Simulation summary

r2SCAN gives AsMoP (Cm, monoclinic) (+1.6% strain applied along the [100] axis) a mean density of states in a window of roughly ±0.2 eV centred on EF of 0.274 states/eV per atom, an energy difference ΔE with respect to the unstrained lattice of 3.849 meV/atom and a σ_uniaxial (tensile > 0) of 4.860 GPa. EAM (force field) gives CoFeNiPd (Pmmm, orthorhombic) (remark: without LO-TO splitting) a highest Γ-point phonon frequency of 268 cm-1. rev-vdW-DF2 predicts that an isolated sheet of Se2W has a mean 2D Young's modulus of 120.2 N/m. PBE+D3(BJ) gives Mo3ReS6Se2 (P3m1, trigonal) ((0001) plane strained biaxially by +1.5%) an atomic volume of 18.0 A^3/atom.